PBE+D2 gives rutile tin dioxide [P4_2/mnm, no. 136] (remark: doubtful: it includes the strain energy of another functional's geometry) a formation energy of -1.79 eV/atom. In experiments on it, the formation enthalpy is -577.6 kJ/mol (tetragonal, 298.15 K).

r2SCAN predicts that HfZr2N3 [Immm, no. 71] has a formation energy of -1.93 eV/atom.

PBE+U predicts that SrFe2As2O8 [R-3, no. 148] has a formation energy of -1.89 eV/atom.

PBEsol predicts that BaSb2 [P6/mmm, no. 191] has a formation energy of -0.68 eV/atom.

rev-vdW-DF2 predicts that Cu2CdSnO4 [I4mm, no. 107] has a formation energy of -0.87 eV/atom.

r2SCAN gives Ba2ZnGeO5 [Pmm2, no. 25] a formation energy of -2.21 eV/atom.

MACE-MPA-0 (machine-learned potential) predicts that Ga6NP2As3 [P3m1, no. 156] has a formation energy of -0.26 eV/atom.

rev-vdW-DF2 predicts that Ga2AsBr [R3m, no. 160] has a formation energy of -0.33 eV/atom.

r2SCAN predicts that Ba2LaAu3O7 [Pmmm, no. 47] has a formation energy of -1.71 eV/atom.

PBE+U predicts that Na2MnSiO5 [P4/nmm, no. 129] has a formation energy of -2.34 eV/atom.

PBE+U predicts that Mg3CrO5 [P4/nmm] has a formation energy of -2.60 eV/atom.

r2SCAN predicts that K5AgSe3 [P-62m, no. 189] has a formation energy of -1.01 eV/atom.

PET-OMAD-S (machine-learned potential) predicts that Ag2Bi [R-3m, no. 166] has a formation energy of 0.17 eV/atom.

PBEsol gives Sr2PbSnO6 [P4/mmm, no. 123] a formation energy of -1.99 eV/atom.

r2SCAN gives Fe2Pt2PdNi3 [Pmm2, no. 25] (remark: doubtful: it includes the strain energy of another functional's geometry) a formation energy of -0.20 eV/atom.

PBE+D3(BJ) predicts that WMoO4 [P-6m2] has a formation energy of -1.90 eV/atom.